Computed values

Compound & Symmetry & Functional & Cell volume per atom [Å3/atom] \\
\hline
Ca2Ir3CuSn4 & P-4m2 & r²SCAN & 21.5 \\